First-principles data

crystal & symmetry & functional & n-type conductivity effective mass from HSE06 bands [m_e] \\
\hline
trigonal As2O6Sr & P-31m, no. 162 & a thermal average over PBEsol's bands (fitted to HSE06's) & 0.468 \\
monoclinic Na3O4Sb & P2/c, no. 13 & a thermal average over PBEsol's bands (fitted to HSE06's) & 0.413 \\